Calculated properties

Q: What does PBEsol on HSE06 geometries give for the complex formed by a Cl substitutional on O and F in an interstitial position in monoclinic zirconium oxide (charge +1, spin 1/2, on the O site with 3 Zr at a mean 2.09 Å, about C1 symmetry, nucleus: Zr with 7 O at 2.06 to 2.26 Å, 2.26 Å from the atom with the most spin) (remark: this charge is never the stable one; the isotropic part lacks core polarization)?
A: The b(⁹¹Zr) (axial hf coupling, A∥ = a + 2b) is 0.31 MHz.

Task: estimate the HSE06 result for a Cr substitutional on Hf in hafnium zirconate (HfZrO4) (#7) (polar orthorhombic phase, Hf and Zr in alternate (001) planes, charge -2, spin 2, about C1 symmetry, nucleus: Zr with 7 O at 2.05 to 2.24 Å, 3.39 Å from the atom with the most spin) (remark: hardly checked against measurements for such a metal; the isotropic part lacks core polarization).
Answer: b(⁹¹Zr) (axial hf coupling, A∥ = a + 2b) -0.19 MHz